First-principles data

A two-dimensional crystal of GaSe was studied in PW91, where its mean electron effective mass equals 0.15 m_e.

TaNbS5 (P1, triclinic) was studied in PBE, where its mean electron effective mass equals 0.58 m_e.

Within LDA, InAl2Sb3 (P3m1) (at 3 GPa) is found to have a mean electron effective mass of 0.16 m_e.

Within LAK, ZrSiO4 (P-4m2) is found to have a mean electron effective mass of 0.37 m_e.

paraelectric SbSI (+2.4% uniaxial deformation along [010], cell otherwise fixed) was studied in rev-vdW-DF2, where its mean electron effective mass equals 0.34 m_e.

Zn2SnGeO6 (C2/m, monoclinic) (+2% uniaxial deformation along [001], cell otherwise fixed) was studied in r2SCAN, where its mean electron effective mass equals 0.24 m_e.

Na3AgS2 (Ibam, orthorhombic) ((001) biaxial strain, ε = -0.5%) was studied in PBEsol, where its mean electron effective mass equals 0.39 m_e.

TiBiO3 (R-3, rhombohedral) was studied in PBE+D3(BJ), where its mean electron effective mass equals 0.49 m_e.

Within PBEsol, a two-dimensional crystal of GeSb2STe3 (uniaxial strain εyy = -3%, y in-plane and ⊥ shortest lattice vector) (remark: doubtful: the gap is so narrow that the bands may be inverted) is found to have a mean electron effective mass of 0.25 m_e.

AgInClBr (Amm2) (-1.5% uniaxial strain along [100]) was studied in rev-vdW-DF2, where its mean electron effective mass equals 0.39 m_e.

Ga7AlAs8 (Cm, monoclinic) ((100) biaxial strain, ε = +2%) was studied in r2SCAN, where its mean electron effective mass equals 0.03 m_e.

GaAlPSb (Pmm2, orthorhombic) was studied in PBE (remark: doubtful: the gap is so narrow that the bands may be inverted), where its mean electron effective mass equals 0.15 m_e.

CdZn4S5 (R3m, rhombohedral) was studied in LDA, where its mean electron effective mass equals 0.16 m_e.

Li2GeS3 (Cmc21, orthorhombic) was studied in LDA, where its mean electron effective mass equals 0.68 m_e.

Within PBEsol, HfZr3O8 (Pmm2, orthorhombic) is found to have a mean electron effective mass of 0.78 m_e.

MgGeO2 (P4mm) was studied in SCAN, where its mean electron effective mass equals 0.56 m_e.

Within PBEsol, MgPbSe2 (R3m) is found to have a mean electron effective mass of 0.48 m_e.

HfZrTiSiO8 (P2, monoclinic) ((100) biaxial strain, ε = +2%) was studied in PBE (remark: doubtful), where its mean electron effective mass equals 1.16 m_e.

Within PBE+U, Sr2TiGeO6 (Fm-3m, cubic) is found to have a mean electron effective mass of 0.49 m_e.

Li2ScBiS4 (C2/m, monoclinic) was studied in mBJ (remark: doubtful), where its mean electron effective mass equals 1.12 m_e.

Si2GeO6 (C2, monoclinic) (-0.5% strain applied along the [010] axis) was studied in optB88-vdW, where its mean electron effective mass equals 0.53 m_e.

CuAlTi2O6 (R3, rhombohedral) was studied in WC (remark: doubtful), where its mean electron effective mass equals 3.05 m_e.

InB5N6 (P-62m, hexagonal) was studied in PBE+D3(BJ), where its mean electron effective mass equals 1.00 m_e.

Mg5CdO6 (C2/m, monoclinic) ((001) biaxial strain, ε = +0.75%) was studied in PBEsol, where its mean electron effective mass equals 0.31 m_e.